Simulation summary

Calculations on the aqueous cleavage of the Si-B bond of Si(OH)3-BH3⁻ (a cluster model of boron-doped silicon) by HF2⁻ (with 3 extra water molecules treated explicitly, 1 mol L⁻¹ etchant, direct pathway involving no adduct) with ωB97M-V/SMD//B3LYP-D4 (remark: this method missed its lab check; continuum solvation is poor at so high a charge) yield a gas-phase electronic part of the Gibbs energy barrier at 25 °C of 237.3 kJ/mol, a continuum solvation part of the Gibbs energy barrier at 25 °C of -202.1 kJ/mol, a zero-point part of the Gibbs energy barrier at 25 °C of 15.1 kJ/mol, a thermal enthalpy part of the Gibbs energy barrier at 25 °C of -4.0 kJ/mol and an entropic (-TΔS) part of the Gibbs energy barrier at 25 °C of 59.9 kJ/mol.
Calculations on the second Si–N cleavage intermediate of Si(NH2)2(OH)-NHSiH3 (SiN_x cluster model) in water with HF2⁻ as the attacking species (3 further explicit waters, etchant at 1 mol/L, associative path; at this point: adduct) with ωB97M-V/SMD//B3LYP-D4 yield a Si-N Wiberg bond order (bond to the leaving group) of 0.52, an intrinsic atomic orbital charge on the central Si of 1.81 e, an intrinsic atomic orbital charge on the leaving N of -0.99 e and a Si-F Wiberg bond order (new bond) of 0.48.
With r²SCAN+rVV10, we obtain for the band of the Si-O stretch of O bonded to Hf and Si (the lower in wavenumber of 2 such; one mode per cell) at the reacting site after the step O-H* + O-Hf(NEtMe)3* → (O)2Hf(NEtMe)2* + HNEtMe (earlier: Hf(NEtMe)4 binds at O-H and loses NEtMe as HNEtMe) on a-SiO2 terminated by OH at an areal density of 4.1 nm⁻² (simulation cell of 1.5 nm²) (remark: one small patch, and a learned potential made the glass; the product may have lower forms) a mean length of the stretching bonds of 1.610 Å, a Cartesian force constant between the bond's two atoms (along the bond) of 26.2 eV/Å² and a share of the named motion in the band of 67 %.
With scalar-relativistic r²SCAN, we obtain for the magnesium–molybdenum neutral-atom pair in isolation (energies in the center-of-mass system, classical scattering by the repulsive branch of the lowest state identified) (remark: not checked against measurements) a momentum-transfer cross section (at 100 eV) of 3.68 Å², a momentum-transfer cross section (at 300 eV) of 2.08 Å², a momentum-transfer cross section (at 1000 eV) of 1.00 Å² and a momentum-transfer cross section (at 3000 eV) of 0.474 Å².
With ωB97M-V//ωB97X-D3(BJ), we obtain for gaseous ZrCl3(NHMe) (name: trichloro(methylamido)zirconium) a N 2p share of the orbital emptied by vertical ionization of 69 %, a Cl 3p share of the orbital emptied by vertical ionization of 9 %, a H 1s share of the orbital emptied by vertical ionization of 9 %, a Zr 4d share of the orbital emptied by vertical ionization of 8 % and a root-mean-square radius of the orbital emptied by vertical ionization of 1.6 Å.
Calculations on the band of the antisymmetric Ti-O stretch of O bonded to three Ti (22 modes per cell) on TiN(111), with a full layer of O in the places of the next N (simulation cell of 0.9 nm²) with rev-vdW-DF2 (remark: an idealized termination) yield a mean length of the stretching bonds of 1.963 Å.
With DFT (r2SCAN), we obtain for an H atom (neighbours Zn at 1.76 Å (which has 4 O), Zn at 1.78 Å (3 O); nearest O at 2.35 and 2.64 Å) with the most spin in its sphere at interstitial H (charge 0; as H on metal; nearest metals Zn at 1.8 Å, Zn at 1.8 Å, In at 3.0 Å, In at 3.1 Å and Zn at 3.2 Å) in amorphous ternary oxide containing indium and zinc in a mole ratio of 1 to 2 (remark: a learned potential made the glass; the structure isn't a minimum in HSE06; this form is never the stable one in HSE06) a net s spin on the atom (in its PAW sphere) of 0.172 electrons.
Calculations on adsorbed layer of Al atoms on W(110) (A = 1.14 nm²) with optB88-vdW//rev-vdW-DF2 (remark: not checked against measurements; lies above a mixture of thinner and denser layers in rev-vdW-DF2) yield a mean formation energy per adsorbate (3.5 per nm², against Al(s)) of -0.88 eV, a mean formation energy per adsorbate (5.3 per nm², against Al(s)) of -0.90 eV and a mean formation energy per adsorbate (7.0 per nm², against Al(s)) of -0.92 eV.
With transition-state theory on PBE0-D3(BJ), we obtain for the gas-phase reaction GaH2(OMe) → GaH3 + HCHO (remark: not checked against measurements; the saddle lies below the separated products) a log10 of the high-pressure rate constant in s⁻¹ (200 °C) of -2.9, a log10 of the high-pressure rate constant in s⁻¹ (300 °C) of -0.1 and a log10 of the high-pressure rate constant in s⁻¹ (400 °C) of 1.9.
With LAK on r²SCAN geometries, we obtain for the 90 O atoms in amorphous In-Zn oxide (In:Zn = 1:1) (defect-free, quenched sample 2) (remark: such values missed their lab check; a learned potential made the glass) a mean size of the quadrupole coupling C_Q of ¹⁷O (over all) of 2.51 MHz, a mean size of the quadrupole coupling C_Q of ¹⁷O (over the 15 bonded to 3 metals) of 4.24 MHz and a mean size of the quadrupole coupling C_Q of ¹⁷O (over the 75 bonded to 4 metals) of 2.17 MHz.
Calculations on the intermediate in the aqueous cleavage of the Mo-O bond of MoO2(OH)-OMoO2OH (a cluster model of MoO3) by HBr (3 further explicit waters, etchant at 1 mol/L, its parts already together, a path on which the metal first binds the new group; at this point: with the bond whole and a new group other than water on the metal) with ωB97M-V/SMD//B3LYP-D4 yield a Mo-O Wiberg bond order (bond to the leaving group) of 0.81, an intrinsic atomic orbital charge on the central Mo of 1.79 e, an intrinsic atomic orbital charge on the leaving O of -0.80 e and a Mo-Br Wiberg bond order (new bond) of 0.61.
Calculations on the etch step CF4(g) → CF3 (on 1 Hf and 1 O) + F (on 2 Hf) (CF4 breaking its C-F bond) on bare m-HfO2(001) surface (cell area 1.06 nm²) with transition-state theory on ωB97M-V//r²SCAN+rVV10 (remark: not checked against measurements; the surface is metastable, as it has a lower form) yield a log10 of the rate of crossing the barrier in s⁻¹ (from the gas at 1 Torr, per free site, 25 °C) of -21.8, a log10 of the rate of crossing the barrier in s⁻¹ (from the gas at 1 Torr, per free site, 250 °C) of -11.6, a log10 of the rate of crossing the barrier in s⁻¹ (from the gas at 1 Torr, per free site, 600 °C) of -6.0, a log10 of the rate constant of crossing the barrier in s⁻¹ (from the adsorbed state, 25 °C) of -16.8, a log10 of the rate constant of crossing the barrier in s⁻¹ (from the adsorbed state, 250 °C) of -4.4 and a log10 of the rate constant of crossing the barrier in s⁻¹ (from the adsorbed state, 600 °C) of 2.2.
Calculations on V_Al-V_Ca divacancy in Al2Ca [Fd-3m, #227] with DFT-PBEsol (remark: the same calculation in r2SCAN missed its lab check on diffusion in compounds) yield a migration barrier of 0.75 eV and an activation energy of diffusion, formation plus migration (stoichiometric crystal at 300 °C) of 3.53 eV.
Calculations on an ordered monolayer of the phosphonic acid C18H39O3P (R-PO(OH)2 → RPO3H* + ½ H2, R = octadecyl) on bare Cu(100) surface (grafting density 3.94 molecules/nm², 1 per simulation cell) with r²SCAN+rVV10 on rev-vdW-DF2 geometries (remark: not checked against measurements) yield a reaction energy per molecule (from the uncoated surface and the gas, negative if favourable) of -3.41 eV and a work function of the uncoated surface of 4.70 eV.
Calculations on Mg-Si co-doped wurtzite AlN with 8.33% Mg and 8.33% Si on the cation sites ((0001) film, -3% biaxial strain, one Al40Mg4Si4N48 SQS) with DFT-PBEsol (remark: not checked against measurements) yield a lattice constant a of 3.025 Å and a lattice constant c of 5.081 Å.
With r²SCAN+rVV10, we obtain for atomic Cl on the β-Si3N4(10-10) surface carrying 4.5 NH2 and 4.5 NH per nm² (adsorbate loading of 0.76 per nm²) (remark: not checked against measurements) an adsorption energy (negative if bound) of -1.75 eV and an adsorption energy (against half a free Cl2 molecule) of -0.44 eV.
Calculations on an adlayer of atomic Si on Ni/Si-terminated NiSi(010) (axes b < a < c) (A = 1.16 nm²) with rev-vdW-DF2 (remark: not checked against measurements; lies above a mixture of thinner and denser layers in rev-vdW-DF2) yield a mean formation energy per adsorbate (10.4 per nm², against SiH4(g) and H2(g)) of -0.37 eV.
With LC-ωPBE-D3(BJ)/SMD//B3LYP-D4, we obtain for Ga–As bond cleavage in Ga(OH)2(H2O)-AsH2 (a cluster model of GaAs) by OH⁻ in aqueous solution (microsolvated by 2 additional H2O, c(etchant) = 1 mol/L, bond hydrolysis) (remark: this method missed its lab check; the metal has fewer neighbors than in many solids, so may react far more easily than its film; the metal may hold too few waters; ωB97M-V's barriers on metals are below measured ones) a Gibbs energy barrier at 25 °C (largest rise from the reactants or any minimum reached first) of 92.2 kJ/mol and a log10 of the Eyring rate per bond in s⁻¹ (25 °C, 1 mol/L of etchant) of -3.4.
With PBE0-D3(BJ), we obtain for gaseous Lu(OtBu)3 a Lu-O distance (centre to ligand) of 1.989 Å, an intrinsic atomic orbital charge on the central Lu of 1.33 e and a Bader charge on the central Lu of 2.22 e.
Calculations on tetragonal (P42/nmc) HfO2 with Al on 12.5% of the cation sites and compensating vacancies on 3.12% of the O sites, with the dopants clustered on neighbouring sites (σ = 0, Hf28Al4O62 supercell) with r²SCAN+rVV10 (remark: the tetragonal cell is distorted, and is tetragonal only on average) yield a mean Born effective charge of Al of 3.14 e, a mean Born effective charge of Hf of 5.10 e and a mean Born effective charge of O of -2.51 e.
With r²SCAN+rVV10, we obtain for an inhibitor layer of CF3C2H4SH (bound by CF3C2H4SH + OH* → C3H4SF3* + H2O) on a-Al2O3 with an OH site density of 7.2 sites/nm² (1.11 nm² slab cell, inhibitor loading 0.9 molecules/nm²) (remark: one patch of a glass that a learned potential made; the slab has a lower form) a highest occupied level of the slab (relative to vacuum) of -5.83 eV and a lowest unoccupied level of the slab (relative to vacuum) of -2.41 eV.
Calculations on single Ti atom on freestanding pristine monolayer WS2 in the 1H phase with rev-vdW-DF2 on r²SCAN+rVV10 geometries (remark: the same calculation in r2SCAN+rVV10 missed its lab check; a lower state that displaces an atom of the sheet isn't counted) yield a binding energy (at its deepest site, against the free atom, positive if bound) of 2.16 eV.
Calculations on the gas-phase electron-impact dissociative ionization e + GaCl(NH2)2 → Ga(NH2)2⁺ + Cl + 2e with B2GP-PLYP-D3(BJ)//ωB97X-D3(BJ) (remark: not checked against measurements) yield a thermochemical threshold energy at 0 K of 11.14 eV.
With DFT (r2SCAN), we obtain for a Zn atom (bonded to 6 O; to 5 O without the defect; 3.66 Å from the defect) at an O vacancy (charge 0; the missing O was bonded to 1 In and 2 Ga; nearest metals Ga at 1.2 Å, In at 1.9 Å, Ga at 2.1 Å, Ga at 3.3 Å and Zn at 3.4 Å) in amorphous In-Ga-Zn-O (In:Ga:Zn = 2:1:2) (remark: such values missed their lab check; a learned potential made the glass; it may ionize in a larger cell) a quadrupole coupling C_Q of ⁶⁷Zn of 17.3 MHz and a field-gradient asymmetry η of 0.79.